Compound, Space group, System, Functional, Remark, Result
YAgGe, "P31m, no. 157", "Ga substituting for Ge (Ga_Ge) (next to 3 Ag and 6 Y), substituted fraction x = 1/9", PBE, -, density of electronic states g(E) within roughly 0.4 eV on either side of the Fermi level 0.244 states/eV per atom
Hf3Si2, P4/mbm, "neutral Hf vacancy (6-fold site), 30-atom cell", r2SCAN, -, density of electronic states g(E) within roughly 0.4 eV on either side of the Fermi level 0.614 states/eV per atom
Ta₄InTe₄Se₄, "F-43m, no. 216", -, PBEsol, -, density of electronic states g(E) within roughly 0.4 eV on either side of the Fermi level 0.595 states/eV per atom
NbWS₃Se, "P3m1, no. 156", "As substituting for Se (As_Se), 25% As doping", PBE+D3(BJ), doubtful, density of electronic states g(E) within roughly 0.4 eV on either side of the Fermi level 0.519 states/eV per atom
CoNi2Si6, Fmmm, -, PBEsol, -, density of electronic states g(E) within roughly 0.4 eV on either side of the Fermi level 0.164 states/eV per atom
VCo₂Sn, "Fm-3m, no. 225", -, r2SCAN, -, density of electronic states g(E) within roughly 0.4 eV on either side of the Fermi level 0.635 states/eV per atom; DOS spin polarization near E_F 98.43 %; largest atomic spin magnetic moment 1.189 μ_B
Pt₃PdSi₄, "Pm, no. 6", "Zn substituting for Pt (Zn_Pt) (site 2 of 3), substituted fraction x = 1/12", PBEsol, -, density of electronic states g(E) within roughly 0.4 eV on either side of the Fermi level 0.273 states/eV per atom
NbSiC2, P63mc, "Ta substituting for Nb (site 2 of 2), 25% Ta", BLYP, -, density of electronic states g(E) within roughly 0.4 eV on either side of the Fermi level 0.406 states/eV per atom
zeta′-Au₅Sn, -, "neutral Sn vacancy (V_Sn), 24 atoms per supercell", PBEsol, -, density of electronic states g(E) within roughly 0.4 eV on either side of the Fermi level 0.309 states/eV per atom
NbMoS₂Se₂, "P-6m2, no. 187", "neutral Nb vacancy (V_Nb), 24 atoms per supercell", PBE+D3(BJ), -, density of electronic states g(E) within roughly 0.4 eV on either side of the Fermi level 0.383 states/eV per atom
Hf₂CN, "P-3m1, no. 164", "neutral C vacancy (V_C), 36 atoms per supercell", LDA, -, density of electronic states g(E) within roughly 0.4 eV on either side of the Fermi level 0.278 states/eV per atom
TiNbRu₂, "Fm-3m, no. 225", "neutral Ti vacancy (V_Ti), 32 atoms per supercell", PW91, -, density of electronic states g(E) within roughly 0.4 eV on either side of the Fermi level 0.623 states/eV per atom
NiPt₂Pd₃Si₃, "Amm2, no. 38", -, PBEsol, -, density of electronic states g(E) within roughly 0.4 eV on either side of the Fermi level 0.224 states/eV per atom; mixing enthalpy with respect to Amm2 PtPdSi and Amm2 NiPdSi -27.83 meV/atom
rock-salt indium mononitride, -, -, TPSS, -, density of electronic states g(E) within roughly 0.4 eV on either side of the Fermi level 0.016 states/eV per atom
Hf3TiC2N2, R3m, "neutral Hf vacancy (site 1 of 3), 32-atom cell", r2SCAN, -, density of electronic states g(E) within roughly 0.4 eV on either side of the Fermi level 0.166 states/eV per atom
niobium digermanide (NbGe₂), "P6₂22, no. 180", -, LDA, -, density of electronic states g(E) within roughly 0.4 eV on either side of the Fermi level 0.359 states/eV per atom